DFT results

Compound; Symmetry; System; Theory; Remark; Result
tetragonal Y₂VAsO₈; No. 119; -; vdW-DF-cx; doubtful: it includes the strain energy of another functional's geometry; enthalpy of formation -2.84 eV per atom
rhombohedral Hf₂TiTe₆; No. 148; -; rVV10; -; "c33 40.74 GPa; c44 14.15 GPa; Poisson's ratio ν_H in the Hill approximation 0.243"
tetragonal Mn₃Co₄Si; No. 139; As atom occupying a Si lattice site (AsSi), 1 out of 4; LDA; -; "density of electronic states g(E) within roughly 0.4 eV on either side of the Fermi level 0.717 states/eV per atom; spin polarization near the Fermi level 56.64 %; net spin magnetic moment per cell 52.77 μ_B; largest local spin magnetic moment μ_spin 2.869 μ_B"
monoclinic LuBiO₄; No. 15; -; r2SCAN; -; cell volume per atom 12.7 Å³ per atom
monoclinic Au₅Cu₇; No. 12; neutral vacant Cu site (VCu) (site 3 of 4), 36-atom host supercell; LDA; -; density of electronic states g(E) within roughly 0.4 eV on either side of the Fermi level 0.292 states/eV per atom
A15 Nb₃Rh; -; Mo atom occupying a Rh lattice site (MoRh), 1 out of 8; OFR2; doubtful: it includes the strain energy of another functional's geometry; substitutional energy 1.08 eV
tetragonal TaNb₂W₃; No. 123; -; HISS+SOC; -; density of electronic states g(E) within roughly 0.2 eV on either side of the Fermi level 0.667 states/eV per atom
orthorhombic SnGe₃; No. 63; (001) surface plane, hydrogen-terminated film, 6.3 Å thick; PBEsol; -; electron affinity (EA) 3.56 eV
monoclinic InAuNiSn; No. 12; -; PBEsol; -; bulk modulus B_0 109 GPa
B2 PdIn; -; Ti atom occupying an In lattice site (TiIn), 6.25% Ti doping; PBEsol; -; "a 3.241 Å; ⟨d_NN⟩ (dopant site, 8-fold coordination) 2.714 Å; per-atom volume change ΔV/V_0 -0.552 %"
orthorhombic Rb₂KOCl; No. 63; -; HSE06; -; enthalpy of formation -1.37 eV per atom
rhombohedral Sc₂Fe₃Ir; No. 166; Co atom occupying a Fe lattice site (CoFe), 1 out of 12; PET-OMat-S (machine-learned potential); -; substitutional energy -0.09 eV
tetragonal CsIBrF; No. 139; -; HSE06; -; enthalpy of formation -1.46 eV per atom
tetragonal Sc₄Ru₃Fe; No. 139; (100) surface plane, 11.2 Å thin film; r2SCAN; -; "average nearest-neighbor distance 2.676 Å; film thickness (nucleus to nucleus) 9.306 Å; shortest nearest-neighbor distance 2.604 Å"
Zr2Ti2N3; C2/m; -; r2SCAN+rVV10+SOC; doubtful: it includes the strain energy of another functional's geometry; enthalpy of formation -1.84 eV per atom
monoclinic WMo₃S₂Te₆; No. 6; Bi atom occupying a Mo lattice site (BiMo) (site 3 of 3), 1 out of 6; HSE06+D3(BJ); -; substitutional energy 2.79 eV
beta-Sr₂SiO₄; No. 14; Rh atom occupying a Sr lattice site (RhSr) (17-fold site), 1 out of 8; optB86b-vdW; doubtful: it includes the strain energy of another functional's geometry; substitutional energy 8.53 eV
tetragonal CaZnIn₅; No. 123; -; HSEsol; -; density of electronic states g(E) within roughly 0.4 eV on either side of the Fermi level 0.355 states/eV per atom
orthorhombic InGaNAs; No. 26; (110) surface plane, 6.6 Å thin film; PET-OMAD-S (machine-learned potential); -; surface energy 0.65 J/m²
orthorhombic perovskite ZnGeO₃; -; Si atom occupying a Ge lattice site (SiGe), 1 out of 8; LDA; doubtful: it includes the strain energy of another functional's geometry; substitutional energy -2.72 eV
tetragonal YZrN₂; No. 123; neutral Zr-on-Y antisite defect (ZrY), 32-atom host supercell; HSEsol; -; density of electronic states g(E) within roughly 0.4 eV on either side of the Fermi level 0.215 states/eV per atom
trigonal In₆Ga₂N₅As₃; No. 156; neutral O at an interstitial site (Oᵢ), 48-atom host supercell; PBEsol; doubtful: the cells may differ in a second way, such as a distortion that only some of them made, so their differences needn't come from the stated change; density of electronic states g(E) within roughly 0.4 eV on either side of the Fermi level 0.135 states/eV per atom
Al₂Cu; -; slab cut parallel to the (010) plane, ~8 Å slab cut parallel to the {110} planes of the cubic parent structure; MS-B86bl; -; calculated band-gap energy 0.00 eV
monoclinic Pt₃Au₂Cu₄; No. 12; (100) surface plane, 4.0 Å thin film; PET-MAD-S 1.6 (machine-learned potential); -; surface energy 1.74 J/m²
tetragonal YTe₂; No. 129; (100) surface plane, 15.3 Å thin film; PBEsol; -; surface energy 0.50 J/m²
tetragonal Hf₂VPtN; No. 123; neutral vacant Pt site (Va_{Pt}), 30-atom cell, chemical potentials of the pure elements; TM; doubtful: it includes the strain energy of another functional's geometry; formation enthalpy 4.35 eV
tetragonal HfTiGe; No. 129; -; r2SCAN; -; density of electronic states g(E) within roughly 0.4 eV on either side of the Fermi level 0.722 states/eV per atom
orthorhombic KTlHgSnTe₄; No. 23; -; LDA; -; cell volume per atom 30.2 Å³ per atom
tetragonal CuSn₃O₄; No. 107; -; rev-vdW-DF2; -; net spin moment 0.05 μB per atom
trigonal Nb₂Mo₆CN₇; No. 156; -; r2SCAN; -; density of electronic states g(E) within roughly 0.4 eV on either side of the Fermi level 0.313 states/eV per atom
monoclinic AgAl; No. 12; (100) surface plane, 8.2 Å thin film; r2SCAN; -; surface energy 1.13 J/m²
orthorhombic LaPt₂SnP; No. 67; C atom occupying a P lattice site (CP), 1 out of 6; r2SCAN+D3(BJ)-ATM; -; density of electronic states g(E) within roughly 0.4 eV on either side of the Fermi level 0.456 states/eV per atom